DFT results

Within r2SCAN meta-GGA, Sc4SnS2 in Cmcm is found to have a density of 4.19 g/cm³, an energy above competing phases of 19 meV/atom, a cohesive energy of 5.09 eV/atom and a states at Fermi level of 0.61 per eV per atom.

The (130) facet of BiSc<sub>6</sub>Te<sub>4</sub> in Cmcm, orthorhombic was studied in r2SCAN meta-GGA, where its work function equals 3.4 eV.

Within r2SCAN+rVV10, KZrS<sub>2</sub>F in P2<sub>1</sub>/m, monoclinic is found to have a bulk modulus of 36 GPa.

In experiments on Mn3GeN (I4/mcm), the saturation moment per atom is 0.158 μB (T4 tetragonal, approximate, extrapolated to 0 K and infinite field). Within r2SCAN meta-GGA, Mn<sub>3</sub>GeN in I4/mcm, tetragonal is found to have a largest atomic moment of 3.24 μB, a magnetisation of 0.60 T, a size of the spin polarisation at Fermi level of 24 % and a lead of parallel spins over the best other order of -220 meV per magnetic atom.

Cs<sub>2</sub>Li<sub>2</sub>GeO<sub>4</sub> in Ibam, orthorhombic was studied in r2SCAN meta-GGA, where its energy of formation equals -1.9 eV/atom.

Ti<sub>2</sub>MoAl in P4/mmm, tetragonal was studied in r2SCAN meta-GGA, where its bulk modulus equals 145 GPa.

The (100) surface of Ti4MoCo in Cmmm was studied in r2SCAN meta-GGA, where its work function equals 4.3 eV.

The (111) facet of monoclinic AgO was studied in r2SCAN meta-GGA, where its surface energy equals 0.8 J/m2.